DFT results

Crystal, Symmetry, System, Functional, Remark, Result
amorphous In-Ga-Zn oxide (In:Ga:Zn = 1:1:4), -, "O atom (bonded to 1 Ga and 3 Zn; 2.84 Å from the defect) at an O vacancy (charge 0; the missing O was bonded to 1 In and 3 Zn; nearest metals Zn at 1.5 Å, Zn at 1.7 Å, Zn at 1.8 Å, In at 2.3 Å and Zn at 3.3 Å)", r2SCAN, not checked against measurements; a learned potential made the glass; with the core hole its sign may differ, "O 1s binding energy shift without final-state effects, relative to the O average in the defect-free film -0.19 eV; initial-state contribution to the O 1s binding energy shift, referenced to the same atom with no defect present 0.19 eV"
polar orthorhombic (Pca21) HfO2 with Bi on 12.5% of the cation sites and compensating vacancies on 3.12% of the O sites, -, "stress-free, one quasi-random Hf28Bi4O62 cell", LDA, -, "average low-frequency dielectric constant at constant strain 24.5; static dielectric constant for E ∥ a (long axis), clamped cell 22.0; εb at fixed strain (static) 25.3; static relative permittivity εr along the polar c-axis at constant strain 26.2"
alpha-Al2O3, R-3c, "interstitial N, charge +1, spin 1, about C1 symmetry, nucleus: Al with 5 O at 1.78 to 2.00 Å and 1 N at 1.90 Å, 1.9 Å from the atom with the most spin", PBEsol on HSE06 geometries, "a lower, rearranged state exists; the ground state is unsure; the isotropic part lacks core polarization", isotropic component of the aluminum-27 hyperfine interaction 26.2 MHz; ²⁷Al dipolar hyperfine coupling b (A∥ = a_iso + 2b) 4.76 MHz
ligand substitution [Mg(H2O)6]²⁺ + SO4²⁻ ⇄ [Mg(SO4)(H2O)5]⁰ + H2O in aqueous medium, -, "ligand, in any protonation state: sulfate", ωB97M-V/SMD//B3LYP-D4 with no outer waters, this method missed its lab check; the method's mean absolute error on like measurements is 8.1 log units, log K for binding at 25 °C 8.5; standard reaction free energy ΔG° at 25 °C -48.4 kJ mol⁻¹
"aqueous cleavage of the Si-N bond of SiF-NH at a corner of the cage Si4(NH)6, whose other corners bear H (a cluster model of silicon nitride) by acid hydrolysis with H3O⁺", -, "3 further explicit waters, etchant at 1 mol/L, associative path", ωB97M-V/SMD//B3LYP-D4, this method missed its lab check; the change with temperature is unreliable; ωB97M-V's Si-N barriers are far below those from measured etch rates, "ΔG‡(80 °C, largest rise from reactants or any earlier minimum) 24.0 kJ mol⁻¹; lg(k/s⁻¹) per bond from Eyring theory at 80 °C and c(etchant) = 1 mol/L 9.3; ΔG‡(160 °C, largest rise from reactants or any earlier minimum) 39.9 kJ mol⁻¹; lg(k/s⁻¹) per bond from Eyring theory at 160 °C and c(etchant) = 1 mol/L 8.1"
3C-SiC, "F-43m, cubic", "point defect Al_i, charge +3, no free-carrier scattering, 1e20 defects/cm³", PBEsol (partly with r²SCAN force constants) + T-matrix and Boltzmann transport, the same calculation in r2SCAN missed its lab check on dopants that give free carriers; the defect's scattering is probably a little low; may not be converged in the phonon mesh, phonon thermal conductivity at 200 K 426 W/mK; phonon thermal conductivity at 400 K 194 W/mK; phonon thermal conductivity at 600 K 131 W/mK
aqueous Sc-O scission with OH⁻ as the etching species (Sc(OH)2(H2O)-OSc(OH)2(H2O) cluster for Sc2O3), -, "3 further explicit waters, etchant at 1 mol/L, hydrolysis", r²SCAN-D4/SMD//B3LYP-D4, "this method missed its lab check; includes the metal's uptake of water; the metal may hold too few waters; forms with a further bridge, which can be much lower, were left out", "complexation free energy at 25 °C (reactant complex minus separated reactants) -88.4 kJ mol⁻¹; transition-state Gibbs energy with respect to the separated reactants (Sc–O scission, 25 °C) -41.6 kJ mol⁻¹; product-complex free energy at 25 °C, referenced to the free reactants -52.6 kJ mol⁻¹"
silicon dangling bond (three carbon neighbors) with added fluorine near the interface between SiO2 and the polar faces of 4H-SiC (model 2), -, "0.8 Å into the 4H-SiC from interface 1, the Si face, (0001), of 4H-SiC against SiO2", HISS, "one site in one model; the site was built around H, so may be tight; a lower structure may be missing; not checked against measurements", "dissociation energy for release of a free F atom, defect charge q = 0 in both initial and final states 6.17 eV; energy gained on binding a free F atom with the Fermi level at the top of the 4H-SiC valence band 4.09 eV; binding energy with respect to free atomic fluorine for a mid-gap Fermi level in 4H-SiC (positive means favourable) 5.93 eV; F removal energy referenced to the free atom at EF = Ev + Eg of 4H-SiC (positive if bound) 5.93 eV"
"lutetium and niobium co-doped HfO2, monoclinic P21/c polymorph, 3.12% and 3.12% of cation sites respectively", -, "stress-free, one quasi-random Hf30LuNbO64 cell", r²SCAN+rVV10, -, "average low-frequency dielectric constant at constant strain 17.7; lowest eigenvalue of the clamped static dielectric tensor 14.4; ε2^S (static, ε1^S ≤ ε2^S ≤ ε3^S, principal values) 18.5; highest principal component of the static clamped-strain permittivity 20.2"
polar orthorhombic ZrO2 (space group 29) with cation-site Be at 9.38% and compensating O vacancies on 4.69% of the O sublattice, -, "stress-free, one quasi-random Zr29Be3O61 cell", r2SCAN, not checked against measurements; a more distorted form of the stress-free polar phase is lower, a-axis lattice constant 5.261 angstrom; unit-cell parameter b 5.080 angstrom; unit-cell parameter c 5.097 angstrom
isolated neutral Te–Bi atom pair, -, "lowest electronic state found, relative to the separate atoms", scalar-relativistic r²SCAN, not checked against measurements, interaction potential at an internuclear distance of 0.9 Å 605.0 eV; interaction potential at an internuclear distance of 1 Å 385.1 eV; interaction potential at an internuclear distance of 1.1 Å 247.8 eV
HfO2, "Pca21, orthorhombic", "point defect B_O, on the 4a site with 3 Hf + 1 O neighbours at a mean 2.21 Å", DD-RSH-CAM, -, "closest boron–hafnium distance, charge state -3 2.12 angstrom; boron displacement from the lattice site in the -3 charge state 0.38 angstrom"
gaseous SbH3⁺, -, "doublet, cation of: antimony trihydride", ωB97X-D3(BJ), -, distance from the antimony centre to a ligand hydrogen atom 1.669 angstrom; θ(H–Sb–H) 110 degrees
Cl-terminated Si0.5Ge0.5(100)-(2×1) (one Cl per dimer atom), -, "one impact of a neutral 25 eV Ar atom, incident along the normal, on a line that passes 0.53 Å from Cl 2.0 Å above the top and 1.22 Å from Ge at the top, slab at 0 K, at the moment of the greatest force on the projectile", PBEsol on r²SCAN geometries, "not checked against measurements; one trajectory, not a mean", potential energy referenced to the undisturbed surface and a distant projectile 11.86 eV
free-standing wurtzite (P6_3mc) AlN(0001) slab with 6 cation layers, -, "2×2 cell, with 3 × (NH2⁻ added on the positive face and H⁺ added on the negative face) per 33 Å² cell", HSE06 on r²SCAN+rVV10 geometries, not checked against measurements, "γ_surf (mean of both faces, relative to the crystal and free NH3 at 0 K) 0.61 J/m²; 0 K formation energy E_form relative to wurtzite bulk (P63mc) and NH3(g) 106.4 meV per cation"
amorphous SiO2 with 4.1 OH/nm², -, "reaction O-H* + HfCp2Cl2 → O-Hf(C5H5)2Cl* + HCl (HfCp2Cl2 = dichlorobis(cyclopentadienyl)hafnium) at a full inhibitor layer of (dimethylamino)trimethylsilane (bound by SiMe3(NMe2) + H* → SiC3H9* + C2H7N; 2.8 per nm²), 1.45 nm² cell", ωB97M-V//r²SCAN+rVV10, not checked against measurements; a higher saddle may lie on the way; one patch of a glass that a learned potential made; the slab has a lower form, "transition-state energy relative to the separated reactants 2.23 eV; ETS − EIS, with the adsorbed state as initial state (IS) 2.99 eV; ΔETS = ETS(with inhibitor) − ETS(without inhibitor), best site on each surface 2.66 eV"
ZnInGaO4, "R3m, rhombohedral", "point defect S_O, ordered model, (1 Ga + 3 Zn)-coordinated O site, neutral", HSE06, its small supercell probably lowers the symmetry, on-site force constant of S along the softest direction 13.3 eV/Å²; on-site force constant of S along the intermediate principal axis 14.7 eV/Å²; S self-force constant along the stiffest principal axis 14.8 eV/Å²
Si-terminated IrSi(011) slab (axes b < a < c) carrying adsorbed CH3CHO, -, -, detailed balance with unit sticking on r²SCAN+rVV10//rev-vdW-DF2, the same calculation in rev-vdW-DF2 missed its lab check on binding energies, log10 of the rate constant for desorption in s⁻¹ at 200 °C -2.0; log10 of the rate constant for desorption in s⁻¹ at 300 °C 1.5; log10 of the rate constant for desorption in s⁻¹ at 400 °C 3.9
gas-phase reaction AlH2(dmap) → AlH2(CH3NCH2CH(CH3)O) + CH3, -, dmap: 1-dimethylamino-2-propoxide, CCSD(T)//PBE0-D3(BJ), not checked against measurements, ΔH_298K of reaction 331.3 kJ mol⁻¹
clean TiN (100) facet, -, "SiH2I2 adsorbed on a full inhibitor layer of butanethiol (bound by BuSH → C4H9S* + ½ H2; 5.6 per nm²), less one molecule per cell,, 1.78 nm² cell, gas at 10 Pa", transition-state theory on rev-vdW-DF2//r²SCAN+rVV10, not checked against measurements; the reference layer relaxed to a lower form; with estimated vibrations, "lg θeq for molecular adsorption at 400 °C, with no reactions considered -11.0"
RuCpEt(CO)2 adsorbed on bare Mo(110), -, "coverage 0.89 per nm², intact", r²SCAN+rVV10, -, "total Bader charge summed over the adsorbate atoms, net of nuclear charge -2.15 e; work function change upon adsorption -0.97 eV"
H in fcc Cu (at the Σ5 (001) twist GB), -, 1.56 solute atoms per nm², PBEsol, the same calculation in r2SCAN missed its lab check, solute segregation energy from its most stable site in bulk Cu to the most favourable segregation site (negative for exothermic segregation) -0.13 eV
gaseous Ta(NtBu)(OH)2⁻, -, "singlet, anion of: (tert-butylimido)dihydroxotantalum", ωB97X-D3(BJ), -, zero-point vibrational energy 4.092 eV
gas-phase reaction RuCp(SiH3)(CO)2 → RuCp(CO)2 + SiH3, -, -, PBE0-D3(BJ), -, Ru-Si bond distance to the departing ligand in the reactant complex 2.386 angstrom; total Mayer-Wiberg bond order to the leaving ligand 0.69; inverse compliance constant of the breaking bond 170 N/m; sum of Bader atomic charges over the leaving ligand in the reactant 0.24 e; electronic dissociation energy to frozen fragments 316 kJ mol⁻¹
wurtzite Al0.67Sc0.33N with B on 12.5% of the cation sites, -, "stress-free, one quasi-random Al26Sc16B6N48 cell", r2SCAN, the same calculation in r2SCAN+rVV10 missed its lab check, high-frequency relative permittivity ε∞ perpendicular to c 5.18; electronic dielectric constant along [0001] 5.31
gaseous Si2H5, -, name: disilanyl radical, binary-encounter-Bethe (BEB) theory on Hartree-Fock orbitals with an ωB97M-V threshold, not checked against measurements, 10 eV total electron ionisation (EI) cross-section 0.327 Å²; 12 eV total electron ionisation (EI) cross-section 0.738 Å²; 15 eV total electron ionisation (EI) cross-section 2.01 Å²; 20 eV total electron ionisation (EI) cross-section 4.29 Å²; 30 eV total electron ionisation (EI) cross-section 7.23 Å²; 50 eV total electron ionisation (EI) cross-section 8.85 Å²
"zb-AlN:Zn,Mo with Zn on 12.5% and Mo on 4.17% of cation sites", -, "stress-free, one quasi-random Al40Zn6Mo2N48 cell", HSE06 on r²SCAN+rVV10 geometries, not checked against measurements, "energy difference from the wurtzite phase, E − E_wurtzite 32.4 meV per formula unit"
HfSi2, "Cmcm, orthorhombic", "[100](001) slip, between atomic planes 1.82 Å apart, axes c < a < b", PBEsol on r²SCAN geometries, not checked against measurements, "γ_usf, relaxed parallel as well as perpendicular to the slip plane 1390 mJ/m²"
"N at the Σ11 STGB (boundary plane (113), tilt axis [1-10]) in fcc Ir", -, 1.17 solute atoms per nm², RPBE, the same calculation in r2SCAN missed its lab check, solute segregation energy from its most stable site in bulk Ir to the most favourable segregation site (negative for exothermic segregation) -0.43 eV
clean (0001) facet of Co, -, "reaction SiMe3(NMe2) → C5H14NSi* + H* (by C-H scission; SiMe3(NMe2) = (dimethylamino)trimethylsilane), 0.84 nm² cell", optB88-vdW//r²SCAN+rVV10, not checked against measurements, "ΔE, separated reactants → adsorbed products, annealed surface -0.95 eV"
isolated neutral Mo–Lu atom pair, -, "lowest electronic state found, head-on collision, by centre-of-mass energy", scalar-relativistic MP2, "not checked against measurements; far from CCSD(T), as second order isn't enough", classical turning point at 10 eV 1.550 angstrom; classical turning point at 30 eV 1.372 angstrom
the reaction AlH3(N(CH3)3)* → AlH3* + N(CH3)3* on Rh(111), -, -, harmonic transition-state theory on optB88-vdW//rev-vdW-DF2, the same calculation in rev-vdW-DF2 missed its lab check on barriers; it probably has a faster way to split, log10 of the forward rate constant in s⁻¹ at 200 °C -1.2; log10 of the forward rate constant in s⁻¹ at 300 °C 1.3; log10 of the forward rate constant in s⁻¹ at 400 °C 3.1; base-10 logarithm of the per-site reverse rate constant in s⁻¹ at 300 °C and unit coverages 3.4; log10 of the reaction probability per gas-surface collision at 300 °C 0.0